Simulation summary

## IrF4 (space group Fdd2), at 300 K
DFT (r2SCAN) results
frequency ω at which the normalized cumulative κ_L reaches 50%: 39 1/cm
frequency ω at which the normalized cumulative κ_L reaches 90%: 90 1/cm